1. Ge4 Se1 Te3 in R3m, No. 160: PBE (remark: doubtful: it includes the strain energy of another functional's geometry) ΔE_f -0.11 eV atom⁻¹
2. GeTe, sheet, +1.5% biaxial strain in its plane: SCAN EA 3.53 eV